DFT results

According to r2SCAN, CaMgAl4 in F-43m has a ρ of 2.39 g/cc, a signed distance to the hull of all other phases (positive above) of 25 meV/atom, an atomisation energy per atom of 3.19 eV atom⁻¹ and an electronic density of states at the Fermi level N(EF) of 0.41 per eV per atom.
According to r2SCAN, NaSCN in Pnma has an εs of 4.7.
At the LDA level, ZnC2 in P-6m2 shows a ρ of 4.63 g/cc and an electronic density of states at the Fermi level N(EF) of 0.08 per eV per atom.
According to r2SCAN, La3Ge in Cmcm has an average volume per atom of 32.8 Å³/atom.
According to r2SCAN, CaRhAs in Pnma has a magnetization M of 0.00 μB/atom.
According to PBEsol, BaThSb₂Se₂ in Pm has a ρ of 7.43 g/cc and an electronic density of states at the Fermi level N(EF) of 0.04 per eV per atom.
According to an independent-particle absorption spectrum (r²SCAN+rVV10, shifted to HSE06's gap), Cs₆S₃Br₇ in P2 has a Δn(589 nm) of 0.334, a refractive index at 589 nm of 1.97 and a calculated optical absorption edge minus bandgap of 0.12 eV.
According to r2SCAN, ReRh in P6̄m2 has a ρ of 17.04 g/cc, a signed distance to the hull of all other phases (positive above) of 80 meV/atom, an atomisation energy per atom of 6.62 eV atom⁻¹ and an electronic density of states at the Fermi level N(EF) of 0.81 per eV per atom.